Computed values

r²SCAN+rVV10 gives non-crystalline HfO2–TiO2 (53 mol% HfO2, 47 mol% TiO2) (remark: a learned potential made the glass) a harmonic specific heat at 100 K of 0.143 J/(g K), a harmonic specific heat at 150 K of 0.223 J/(g K), a harmonic specific heat at 200 K of 0.287 J/(g K), a harmonic specific heat at 250 K of 0.336 J/(g K), a harmonic specific heat at room temperature of 0.371 J/(g K) and a harmonic specific heat at 400 K of 0.418 J/(g K).

r²SCAN+rVV10 predicts that non-crystalline Al2O3–Sc2O3–La2O3 (80 mol% Al2O3, 12 mol% Sc2O3, 8 mol% La2O3) (remark: a learned potential made the glass) has a harmonic specific heat at 100 K of 0.217 J/(g K), a harmonic specific heat at 150 K of 0.364 J/(g K), a harmonic specific heat at 200 K of 0.490 J/(g K), a harmonic specific heat at 250 K of 0.593 J/(g K), a harmonic specific heat at room temperature of 0.673 J/(g K) and a harmonic specific heat at 400 K of 0.783 J/(g K).

r²SCAN+rVV10 gives non-crystalline (SiO2)0.895(Al2O3)0.066(B2O3)0.039 (remark: a learned potential made the glass; the cells have voids) a harmonic specific heat at 500 K of 0.985 J/(g K) and a harmonic specific heat at 600 K of 1.05 J/(g K).

r²SCAN+rVV10 predicts that non-crystalline Al0.52Hf0.38Si0.1O0.7N0.7 (remark: a learned potential made the glass) has a harmonic specific heat at 500 K of 0.479 J/(g K) and a harmonic specific heat at 600 K of 0.502 J/(g K).

r²SCAN+rVV10 predicts that amorphous C55B40H5 at 2.449 g/cm³ (remark: a learned potential made the glass) has a harmonic specific heat at 100 K of 0.140 J/(g K), a harmonic specific heat at 150 K of 0.320 J/(g K), a harmonic specific heat at 200 K of 0.526 J/(g K), a harmonic specific heat at 250 K of 0.733 J/(g K), a harmonic specific heat at room temperature of 0.926 J/(g K) and a harmonic specific heat at 400 K of 1.25 J/(g K).

r²SCAN+rVV10 predicts that non-crystalline Si0.4Al0.31Hf0.29O1.51N0.23 (remark: a learned potential made the glass) has a harmonic specific heat at 100 K of 0.161 J/(g K), a harmonic specific heat at 150 K of 0.254 J/(g K), a harmonic specific heat at 200 K of 0.333 J/(g K), a harmonic specific heat at 250 K of 0.398 J/(g K), a harmonic specific heat at room temperature of 0.449 J/(g K) and a harmonic specific heat at 400 K of 0.523 J/(g K).

r²SCAN+rVV10 predicts that non-crystalline P5Te52Se43 (at.%) (remark: a learned potential made the glass) has a harmonic specific heat at 500 K of 0.241 J/(g K) and a harmonic specific heat at 600 K of 0.242 J/(g K).

r²SCAN+rVV10 gives non-crystalline (HfO2)0.807(Al2O3)0.091(Ta2O5)0.045(ZrO2)0.057 (remark: a learned potential made the glass) a harmonic specific heat at 100 K of 0.122 J/(g K), a harmonic specific heat at 150 K of 0.184 J/(g K), a harmonic specific heat at 200 K of 0.234 J/(g K), a harmonic specific heat at 250 K of 0.272 J/(g K), a harmonic specific heat at room temperature of 0.300 J/(g K) and a harmonic specific heat at 400 K of 0.338 J/(g K).

DFT (r2SCAN) gives a-Fe51Ni34B15 (at.%) (remark: a learned potential made the glass) a harmonic specific heat at 500 K of 0.473 J/(g K) and a harmonic specific heat at 600 K of 0.480 J/(g K).

DFT (r2SCAN) predicts that a-Ni77Y23 (at.%) (remark: a learned potential made the glass) has a harmonic specific heat at 100 K of 0.242 J/(g K), a harmonic specific heat at 150 K of 0.304 J/(g K), a harmonic specific heat at 200 K of 0.334 J/(g K), a harmonic specific heat at 250 K of 0.349 J/(g K), a harmonic specific heat at room temperature of 0.358 J/(g K) and a harmonic specific heat at 400 K of 0.368 J/(g K).

r²SCAN+rVV10 predicts that non-crystalline C38Si37H25 (1.793 g/cm3) (remark: a learned potential made the glass) has a harmonic specific heat at 500 K of 1.17 J/(g K) and a harmonic specific heat at 600 K of 1.26 J/(g K).

r²SCAN+rVV10 gives non-crystalline Hf0.87Zr0.13O1.83N0.12 (remark: a learned potential made the glass) a harmonic specific heat at 500 K of 0.331 J/(g K) and a harmonic specific heat at 600 K of 0.342 J/(g K).